Relaxed structures from a DFT study of these cases, among others:
- the reaction 1/2 F2(g) → F(surface) on initially bare Al(100), after adsorbing 0.8 F per nm²
- the reaction F(g) → F(surface) on initially bare Al(100), after adsorbing 0.8 F per nm²
- the reaction HF(g) → F(surface) + 1/2 H2(g) on initially bare Al(100), after adsorbing 0.8 F per nm²
- the removal of one surface atom as Al(g) on initially bare Al(100), after adsorbing 0.8 F per nm²
- the removal of one surface atom as AlF(g) on initially bare Al(100), after adsorbing 0.8 F per nm²
- the removal of one surface atom as Al(g) on bare Al(100)
- the reaction 1/2 F2(g) → F(surface) on initially bare Al(100), after adsorbing 3.1 F per nm²
- the reaction F(g) → F(surface) on initially bare Al(100), after adsorbing 3.1 F per nm²

They can include metastable forms and reference structures, such as a clean host or a free molecule. Learned potentials proposed many of the starting structures, and made any amorphous part.

The surface at one coverage (Al80F), relaxed in r2SCAN+rVV10 with the first 32 atoms held:
81
Lattice="11.281 0 0 0 11.281 0 0 0 27" pbc="T T F"
Al 1.41 1.41 2
Al 4.23 1.41 2
Al 7.051 1.41 2
Al 9.871 1.41 2
Al 1.41 4.23 2
Al 4.23 4.23 2
Al 7.051 4.23 2
Al 9.871 4.23 2
Al 1.41 7.051 2
Al 4.23 7.051 2
Al 7.051 7.051 2
Al 9.871 7.051 2
Al 1.41 9.871 2
Al 4.23 9.871 2
Al 7.051 9.871 2
Al 9.871 9.871 2
Al 0 0 3.994
Al 2.82 0 3.994
Al 5.641 0 3.994
Al 8.461 0 3.994
Al 0 2.82 3.994
Al 2.82 2.82 3.994
Al 5.641 2.82 3.994
Al 8.461 2.82 3.994
Al 0 5.641 3.994
Al 2.82 5.641 3.994
Al 5.641 5.641 3.994
Al 8.461 5.641 3.994
Al 0 8.461 3.994
Al 2.82 8.461 3.994
Al 5.641 8.461 3.994
Al 8.461 8.461 3.994
Al 1.41 1.41 5.993
Al 4.231 1.41 5.993
Al 7.059 1.41 5.99
Al 9.862 1.41 5.99
Al 1.413 4.235 6.001
Al 4.227 4.235 6.001
Al 7.051 4.229 5.999
Al 9.871 4.229 5.999
Al 1.416 7.051 6.009
Al 4.225 7.051 6.009
Al 7.053 7.051 5.988
Al 9.868 7.051 5.989
Al 1.413 9.867 6.001
Al 4.228 9.867 6.001
Al 7.051 9.873 5.998
Al 9.871 9.873 5.999
Al 2.82 0.002 7.997
Al 5.645 0.004 7.995
Al 8.461 0.005 8.002
Al 11.277 0.004 7.995
Al 2.82 2.819 7.997
Al 5.645 2.816 7.995
Al 8.461 2.815 8.002
Al 11.277 2.817 7.995
Al 5.652 5.64 8.002
Al 8.461 5.645 8.014
Al 11.269 5.64 8.002
Al 2.82 5.655 8.049
Al 2.82 8.447 8.049
Al 5.652 8.462 8.002
Al 8.461 8.457 8.014
Al 11.269 8.462 8.002
Al 1.409 1.41 10.049
Al 4.231 1.41 10.049
Al 1.392 4.194 10.026
Al 4.248 4.194 10.026
Al 7.059 4.223 10.048
Al 9.863 4.223 10.048
Al 1.392 9.908 10.026
Al 4.248 9.908 10.026
Al 7.059 9.879 10.048
Al 9.863 9.879 10.048
Al 7.05 1.41 10.053
Al 9.871 1.41 10.053
Al 1.365 7.051 10.116
Al 4.276 7.051 10.116
Al 7.039 7.051 10.078
Al 9.883 7.051 10.078
F 2.821 7.049 11.276

The surface at one coverage (Al80F4), relaxed in r2SCAN+rVV10 with the first 32 atoms held:
84
Lattice="11.281 0 0 0 11.281 0 0 0 27" pbc="T T F"
Al 1.41 1.41 2
Al 4.23 1.41 2
Al 7.051 1.41 2
Al 9.871 1.41 2
Al 1.41 4.23 2
Al 4.23 4.23 2
Al 7.051 4.23 2
Al 9.871 4.23 2
Al 1.41 7.051 2
Al 4.23 7.051 2
Al 7.051 7.051 2
Al 9.871 7.051 2
Al 1.41 9.871 2
Al 4.23 9.871 2
Al 7.051 9.871 2
Al 9.871 9.871 2
Al 0 0 3.994
Al 2.82 0 3.994
Al 5.641 0 3.994
Al 8.461 0 3.994
Al 0 2.82 3.994
Al 2.82 2.82 3.994
Al 5.641 2.82 3.994
Al 8.461 2.82 3.994
Al 0 5.641 3.994
Al 2.82 5.641 3.994
Al 5.641 5.641 3.994
Al 8.461 5.641 3.994
Al 0 8.461 3.994
Al 2.82 8.461 3.994
Al 5.641 8.461 3.994
Al 8.461 8.461 3.994
Al 1.41 1.402 5.987
Al 4.222 1.409 5.981
Al 7.051 1.401 5.968
Al 9.879 1.409 5.981
Al 1.41 4.232 5.997
Al 4.232 4.236 6.004
Al 7.051 4.231 6.013
Al 9.87 4.236 6.004
Al 4.238 7.048 6.006
Al 7.051 7.041 6.009
Al 9.863 7.048 6.006
Al 1.41 7.053 5.972
Al 1.41 9.867 5.997
Al 4.234 9.86 6.002
Al 7.051 9.861 5.997
Al 9.868 9.86 6.002
Al 0.01 0.002 7.995
Al 2.81 0.002 7.995
Al 5.627 0.015 7.976
Al 8.474 0.015 7.976
Al 0.013 2.807 7.987
Al 2.807 2.807 7.987
Al 5.619 2.792 7.975
Al 8.483 2.792 7.975
Al 0.014 5.645 7.993
Al 2.806 5.645 7.993
Al 0.013 8.461 8.006
Al 2.807 8.461 8.006
Al 5.658 5.645 8.095
Al 8.443 5.645 8.095
Al 5.652 8.444 8.067
Al 8.449 8.444 8.067
Al 4.222 1.415 10.046
Al 7.051 1.409 10.024
Al 9.879 1.415 10.046
Al 7.051 4.089 10.011
Al 1.41 4.223 10.044
Al 4.167 4.213 10.007
Al 9.934 4.213 10.007
Al 4.227 9.895 10.04
Al 9.874 9.895 10.04
Al 7.051 9.983 9.985
Al 1.41 1.404 10.05
Al 1.41 7.051 10.077
Al 4.255 7.053 10.091
Al 9.847 7.053 10.091
Al 1.41 9.878 10.055
F 5.628 7.109 11.557
F 8.473 7.109 11.558
F 7.05 4.852 11.75
Al 7.05 6.493 12.286
F 7.05 6.652 13.907

The surface at one coverage (Al80F8), relaxed in r2SCAN+rVV10 with the first 32 atoms held:
88
Lattice="11.281 0 0 0 11.281 0 0 0 27" pbc="T T F"
Al 1.41 1.41 2
Al 4.23 1.41 2
Al 7.051 1.41 2
Al 9.871 1.41 2
Al 1.41 4.23 2
Al 4.23 4.23 2
Al 7.051 4.23 2
Al 9.871 4.23 2
Al 1.41 7.051 2
Al 4.23 7.051 2
Al 7.051 7.051 2
Al 9.871 7.051 2
Al 1.41 9.871 2
Al 4.23 9.871 2
Al 7.051 9.871 2
Al 9.871 9.871 2
Al 0 0 3.994
Al 2.82 0 3.994
Al 5.641 0 3.994
Al 8.461 0 3.994
Al 0 2.82 3.994
Al 2.82 2.82 3.994
Al 5.641 2.82 3.994
Al 8.461 2.82 3.994
Al 0 5.641 3.994
Al 2.82 5.641 3.994
Al 5.641 5.641 3.994
Al 8.461 5.641 3.994
Al 0 8.461 3.994
Al 2.82 8.461 3.994
Al 5.641 8.461 3.994
Al 8.461 8.461 3.994
Al 1.414 1.41 5.955
Al 4.244 1.41 6.011
Al 7.049 1.41 5.989
Al 9.863 1.41 6.008
Al 1.412 4.219 5.979
Al 4.245 4.23 6.014
Al 7.053 4.226 6.008
Al 9.863 4.229 6.019
Al 1.414 7.051 5.954
Al 4.234 7.051 5.984
Al 7.054 7.051 5.968
Al 9.876 7.051 5.986
Al 1.412 9.882 5.979
Al 4.245 9.871 6.014
Al 7.053 9.876 6.008
Al 9.863 9.873 6.019
Al 0.032 0.009 7.978
Al 2.8 0.004 7.983
Al 0.031 2.811 7.978
Al 2.8 2.816 7.983
Al 0.026 5.635 7.967
Al 2.79 5.641 7.955
Al 5.652 5.664 8.031
Al 8.456 5.663 8.03
Al 5.652 8.437 8.03
Al 8.456 8.439 8.03
Al 0.026 8.467 7.967
Al 2.79 8.46 7.955
Al 5.649 0.014 8.09
Al 8.443 0.023 8.076
Al 5.649 2.807 8.091
Al 8.443 2.797 8.076
Al 1.402 4.237 10.043
Al 9.957 4.237 9.959
Al 4.14 4.298 9.982
Al 1.458 7.051 10.025
Al 4.163 7.05 9.965
Al 10.035 7.051 9.965
Al 4.139 9.803 9.982
Al 1.402 9.864 10.043
Al 9.957 9.865 9.959
Al 1.409 1.41 10.059
Al 4.18 1.41 10.066
Al 9.904 1.41 10.07
Al 7.038 4.353 10.096
Al 7.036 9.748 10.096
F 7.037 3.131 11.44
F 7.092 5.687 11.37
F 7.091 8.413 11.369
F 7.038 10.972 11.438
F 5.287 1.411 11.515
F 8.788 1.411 11.517
Al 8.196 7.051 11.716
Al 7.038 1.411 11.988
F 8.414 7.051 13.344
F 7.035 1.41 13.621

The surface at one coverage (Al80F12), relaxed in r2SCAN+rVV10 with the first 32 atoms held:
92
Lattice="11.281 0 0 0 11.281 0 0 0 27" pbc="T T F"
Al 1.41 1.41 2
Al 4.23 1.41 2
Al 7.051 1.41 2
Al 9.871 1.41 2
Al 1.41 4.23 2
Al 4.23 4.23 2
Al 7.051 4.23 2
Al 9.871 4.23 2
Al 1.41 7.051 2
Al 4.23 7.051 2
Al 7.051 7.051 2
Al 9.871 7.051 2
Al 1.41 9.871 2
Al 4.23 9.871 2
Al 7.051 9.871 2
Al 9.871 9.871 2
Al 0 0 3.994
Al 2.82 0 3.994
Al 5.641 0 3.994
Al 8.461 0 3.994
Al 0 2.82 3.994
Al 2.82 2.82 3.994
Al 5.641 2.82 3.994
Al 8.461 2.82 3.994
Al 0 5.641 3.994
Al 2.82 5.641 3.994
Al 5.641 5.641 3.994
Al 8.461 5.641 3.994
Al 0 8.461 3.994
Al 2.82 8.461 3.994
Al 5.641 8.461 3.994
Al 8.461 8.461 3.994
Al 1.413 9.867 5.945
Al 1.396 1.42 5.964
Al 4.234 1.411 6.027
Al 7.043 1.41 6.01
Al 9.855 1.416 6.01
Al 1.417 4.231 5.954
Al 4.242 4.231 6.014
Al 7.047 4.23 5.99
Al 9.852 4.23 6.009
Al 1.393 7.04 5.974
Al 4.241 7.049 6.01
Al 9.854 7.049 6.018
Al 7.051 7.053 6
Al 4.242 9.868 5.995
Al 7.058 9.874 5.986
Al 9.859 9.875 6.01
Al 0.034 0.007 7.943
Al 2.779 8.448 7.934
Al 2.764 11.265 7.927
Al 0.045 2.837 7.968
Al 2.795 2.842 7.991
Al 0.013 5.628 7.973
Al 2.786 5.642 7.962
Al 0.015 8.452 7.96
Al 5.657 8.473 8.034
Al 8.451 0.007 8.097
Al 5.642 2.813 8.1
Al 8.448 2.819 8.068
Al 5.658 5.637 8.062
Al 8.435 5.614 8.069
Al 8.456 8.497 8.064
Al 5.654 11.265 8.079
Al 10.014 1.431 9.94
Al 9.956 7.016 9.949
Al 4.084 9.811 9.922
Al 4.162 1.323 9.98
Al 1.457 1.411 10.019
Al 4.213 4.317 10.034
Al 1.397 7.054 10.026
Al 4.137 7.097 9.969
Al 1.37 9.866 10.012
Al 9.941 9.886 10.019
Al 1.408 4.244 10.063
Al 9.828 4.205 10.098
Al 7.062 7.2 10.111
F 7 5.996 11.439
F 7.055 8.502 11.389
F 5.385 4.136 11.455
F 8.624 4.159 11.504
F 5.008 1.396 11.584
F 9.113 9.854 11.639
Al 6.998 4.353 12.215
F 5.959 10.521 12.337
F 7.018 2.551 12.421
Al 7.585 9.773 12.544
Al 6.234 1.01 12.829
F 7.871 0.275 12.919
F 6.953 4.806 13.783
F 7.787 8.992 13.961
F 5.528 1.17 14.29

The surface at one coverage (Al80F16), relaxed in r2SCAN+rVV10 with the first 32 atoms held:
96
Lattice="11.281 0 0 0 11.281 0 0 0 27" pbc="T T F"
Al 1.41 1.41 2
Al 4.23 1.41 2
Al 7.051 1.41 2
Al 9.871 1.41 2
Al 1.41 4.23 2
Al 4.23 4.23 2
Al 7.051 4.23 2
Al 9.871 4.23 2
Al 1.41 7.051 2
Al 4.23 7.051 2
Al 7.051 7.051 2
Al 9.871 7.051 2
Al 1.41 9.871 2
Al 4.23 9.871 2
Al 7.051 9.871 2
Al 9.871 9.871 2
Al 0 0 3.994
Al 2.82 0 3.994
Al 5.641 0 3.994
Al 8.461 0 3.994
Al 0 2.82 3.994
Al 2.82 2.82 3.994
Al 5.641 2.82 3.994
Al 8.461 2.82 3.994
Al 0 5.641 3.994
Al 2.82 5.641 3.994
Al 5.641 5.641 3.994
Al 8.461 5.641 3.994
Al 0 8.461 3.994
Al 2.82 8.461 3.994
Al 5.641 8.461 3.994
Al 8.461 8.461 3.994
Al 4.231 1.409 5.943
Al 4.231 4.23 5.943
Al 4.231 7.05 5.943
Al 4.23 9.87 5.943
Al 1.408 1.411 5.982
Al 7.053 1.411 5.982
Al 9.871 1.41 6.033
Al 1.408 4.231 5.982
Al 7.053 4.231 5.982
Al 9.871 4.231 6.033
Al 1.408 7.051 5.982
Al 7.053 7.051 5.982
Al 9.871 7.051 6.033
Al 1.408 9.871 5.982
Al 7.053 9.871 5.982
Al 9.871 9.871 6.033
Al 2.866 -0.001 7.935
Al 5.596 -0.001 7.935
Al 2.865 2.819 7.934
Al 5.596 2.819 7.935
Al 2.866 5.64 7.934
Al 5.596 5.639 7.935
Al 2.865 8.46 7.935
Al 5.595 8.46 7.935
Al 0.073 0 8.031
Al 8.388 0 8.031
Al 0.073 2.821 8.031
Al 8.388 2.821 8.031
Al 0.073 5.641 8.031
Al 8.388 5.641 8.031
Al 0.073 8.461 8.031
Al 8.388 8.461 8.031
Al 1.688 1.406 10.107
Al 6.773 1.406 10.108
Al 1.688 4.227 10.107
Al 6.772 4.226 10.108
Al 1.688 7.047 10.108
Al 6.773 7.046 10.108
Al 1.688 9.867 10.108
Al 6.773 9.867 10.108
Al 4.23 2.808 10.35
Al 4.229 5.628 10.351
Al 4.23 8.448 10.351
Al 4.231 11.269 10.351
F 9.871 2.817 10.515
F 9.871 5.637 10.515
F 9.871 8.458 10.515
F 9.871 11.278 10.515
F 0.402 1.407 11.521
F 8.059 1.407 11.521
F 0.402 4.227 11.521
F 8.059 4.227 11.521
F 0.402 7.047 11.521
F 8.059 7.048 11.521
F 0.402 9.868 11.521
F 8.059 9.868 11.521
Al 9.871 1.407 11.68
Al 9.871 4.227 11.68
Al 9.871 7.047 11.68
Al 9.871 9.868 11.68
F 9.871 2.817 12.837
F 9.871 5.637 12.837
F 9.871 8.458 12.837
F 9.871 11.278 12.837

The surface at one coverage (Al80F24), relaxed in r2SCAN+rVV10 with the first 32 atoms held:
104
Lattice="11.281 0 0 0 11.281 0 0 0 27" pbc="T T F"
Al 1.41 1.41 2
Al 4.23 1.41 2
Al 7.051 1.41 2
Al 9.871 1.41 2
Al 1.41 4.23 2
Al 4.23 4.23 2
Al 7.051 4.23 2
Al 9.871 4.23 2
Al 1.41 7.051 2
Al 4.23 7.051 2
Al 7.051 7.051 2
Al 9.871 7.051 2
Al 1.41 9.871 2
Al 4.23 9.871 2
Al 7.051 9.871 2
Al 9.871 9.871 2
Al 0 0 3.994
Al 2.82 0 3.994
Al 5.641 0 3.994
Al 8.461 0 3.994
Al 0 2.82 3.994
Al 2.82 2.82 3.994
Al 5.641 2.82 3.994
Al 8.461 2.82 3.994
Al 0 5.641 3.994
Al 2.82 5.641 3.994
Al 5.641 5.641 3.994
Al 8.461 5.641 3.994
Al 0 8.461 3.994
Al 2.82 8.461 3.994
Al 5.641 8.461 3.994
Al 8.461 8.461 3.994
Al 4.214 9.883 5.936
Al 7.067 9.883 5.936
Al 1.395 1.417 6.024
Al 4.217 1.436 5.982
Al 7.064 1.436 5.982
Al 9.886 1.416 6.024
Al 1.411 4.226 5.999
Al 4.232 4.228 6.005
Al 7.049 4.228 6.006
Al 9.87 4.226 5.999
Al 1.402 7.026 6.008
Al 4.229 7.01 6.008
Al 7.051 7.011 6.008
Al 9.879 7.025 6.008
Al 1.399 9.902 5.981
Al 9.881 9.902 5.981
Al 2.835 8.463 7.848
Al 8.445 8.462 7.848
Al 0 8.537 7.937
Al 5.64 8.528 7.891
Al 5.641 11.262 7.859
Al 2.843 0.026 8.041
Al 8.439 0.025 8.04
Al 2.803 2.827 8.01
Al 8.478 2.827 8.01
Al 0 2.831 8.062
Al 5.64 2.781 8.053
Al -0.001 5.629 8.086
Al 2.814 5.618 8.092
Al 5.64 5.616 8.088
Al 8.465 5.617 8.092
Al 0 0.036 8.17
Al 1.372 7.11 9.936
Al 9.906 7.109 9.937
Al 4.239 7.173 9.902
Al 7.04 7.172 9.903
Al 4.303 9.882 9.916
Al 6.979 9.881 9.916
Al 1.625 9.723 9.958
Al 9.657 9.723 9.959
Al 5.637 1.083 10.275
Al 0 0.75 10.733
F 4.369 1.781 11.404
F 6.907 1.779 11.404
F 1.234 1.892 11.428
F 10.046 1.891 11.428
F 2.823 3.92 11.445
F 8.455 3.918 11.444
F 1.207 10.777 11.365
F 10.076 10.775 11.366
F 5.639 3.952 11.499
F 11.279 4.074 11.59
F 1.617 6.433 11.624
F 9.661 6.433 11.624
F 4.08 6.518 11.602
F 7.198 6.516 11.602
Al 4.241 3.243 12.451
Al 7.037 3.242 12.45
Al 1.397 3.315 12.493
Al 9.881 3.314 12.492
Al 2.867 6.029 12.853
Al 8.411 6.028 12.854
F 2.821 2.545 13.341
F 8.457 2.544 13.341
F 1.637 4.813 13.433
F 4.093 4.791 13.356
F 7.186 4.789 13.356
F 9.641 4.812 13.433
F 5.639 2.681 13.466
F 11.28 2.744 13.512
F 2.878 7.225 13.968
F 8.399 7.224 13.969

The surface at one coverage (Al80F32), relaxed in r2SCAN+rVV10 with the first 32 atoms held:
112
Lattice="11.281 0 0 0 11.281 0 0 0 27" pbc="T T F"
Al 1.41 1.41 2
Al 4.23 1.41 2
Al 7.051 1.41 2
Al 9.871 1.41 2
Al 1.41 4.23 2
Al 4.23 4.23 2
Al 7.051 4.23 2
Al 9.871 4.23 2
Al 1.41 7.051 2
Al 4.23 7.051 2
Al 7.051 7.051 2
Al 9.871 7.051 2
Al 1.41 9.871 2
Al 4.23 9.871 2
Al 7.051 9.871 2
Al 9.871 9.871 2
Al 0 0 3.994
Al 2.82 0 3.994
Al 5.641 0 3.994
Al 8.461 0 3.994
Al 0 2.82 3.994
Al 2.82 2.82 3.994
Al 5.641 2.82 3.994
Al 8.461 2.82 3.994
Al 0 5.641 3.994
Al 2.82 5.641 3.994
Al 5.641 5.641 3.994
Al 8.461 5.641 3.994
Al 0 8.461 3.994
Al 2.82 8.461 3.994
Al 5.641 8.461 3.994
Al 8.461 8.461 3.994
Al 1.407 1.409 5.974
Al 4.219 1.41 5.986
Al 9.877 1.41 5.984
Al 1.407 4.23 5.974
Al 4.219 4.23 5.986
Al 9.877 4.23 5.984
Al 1.407 7.05 5.974
Al 4.219 7.05 5.986
Al 9.877 7.05 5.984
Al 1.407 9.87 5.974
Al 4.219 9.871 5.986
Al 9.877 9.871 5.984
Al 7.047 1.41 6.051
Al 7.047 4.231 6.051
Al 7.047 7.051 6.051
Al 7.047 9.871 6.051
Al 0.023 -0.001 7.998
Al 2.786 0 7.999
Al 5.554 -0.001 8.046
Al 8.539 -0.001 8.042
Al 0.023 2.82 7.998
Al 2.786 2.82 7.999
Al 5.554 2.819 8.046
Al 8.539 2.82 8.042
Al 0.023 5.64 7.998
Al 2.786 5.64 7.999
Al 5.554 5.64 8.046
Al 8.539 5.64 8.042
Al 0.023 8.46 7.998
Al 2.786 8.46 7.999
Al 5.554 8.46 8.046
Al 8.539 8.46 8.042
Al 7.052 1.41 9.866
Al 7.052 4.23 9.866
Al 7.052 7.051 9.866
Al 7.052 9.871 9.866
F 3.284 1.41 11.242
F 10.907 1.41 11.231
F 3.284 4.231 11.242
F 10.907 4.231 11.231
F 3.284 7.051 11.242
F 10.907 7.051 11.231
F 3.284 9.871 11.242
F 10.907 9.871 11.231
Al 7.09 0.001 12.215
Al 7.09 2.821 12.215
Al 7.09 5.641 12.215
Al 7.09 8.461 12.215
F 9.02 0 12.339
F 9.02 2.821 12.339
F 9.02 5.641 12.339
F 9.02 8.461 12.339
F 1.452 0 12.429
Al 3.316 0 12.411
F 5.163 0 12.365
Al 10.868 0 12.4
F 1.452 2.82 12.429
Al 3.316 2.82 12.411
F 5.163 2.821 12.365
Al 10.868 2.82 12.4
F 1.452 5.641 12.429
Al 3.316 5.641 12.411
F 5.163 5.641 12.365
Al 10.868 5.641 12.4
F 1.452 8.461 12.429
Al 3.316 8.461 12.411
F 5.163 8.461 12.365
Al 10.868 8.461 12.4
F 7.099 1.411 13.343
F 7.099 4.231 13.343
F 7.099 7.051 13.343
F 7.099 9.871 13.343
F 3.325 1.41 13.57
F 10.85 1.41 13.559
F 3.325 4.231 13.57
F 10.85 4.231 13.559
F 3.325 7.051 13.57
F 10.85 7.051 13.559
F 3.325 9.871 13.57
F 10.85 9.871 13.559
